DFT results

According to LDA, soda niter (NaNO$_{3}$) (remark: doubtful) has a hole effective mass (harmonic mean over directions) of 6.692 m_e.
According to revPBE, tetragonal BaAl$_{2}$HfO$_{6}$ (I$\bar{4}$2m) has a hole effective mass (harmonic mean over directions) of 1.001 m_e.